Simulation summary

Task: estimate the r²SCAN result for germanium diiodide (Fd-3m, #227).
Answer: compression modulus 16 GPa

Q: What does r2SCAN+rVV10 give for PmP2O6Br (C2/m)?
A: The ΔEf is -2.60 eV atom⁻¹.